First-principles data

formula  symmetry  case  method  remark  result
Co2 Nb1 Ti1  Fm-3m, cubic  -  DFT (r2SCAN)  without LO-TO splitting  highest zone-center phonon 260 cm⁻¹
Fe1 Nb2 Pt1 Sn2  I-42d, tetragonal  (100)-plane biaxial strain: -3%  PET-OMat-S (machine-learned potential)  -  lowest optical phonon at the zone centre (negative if imaginary) 87.77 cm⁻¹
Cd2 Hg2 Mg1 Se5  R3m, rhombohedral  -  PET-OMat-S (machine-learned potential)  -  formation energy -0.57 eV per atom
Cu2 Mg1 S2 Se2 Ti1  Fmm2, orthorhombic  -  PET-OMat-S+D3(BJ) (machine-learned potential)  -  lowest optical phonon at the zone centre (negative if imaginary) 49.13 cm⁻¹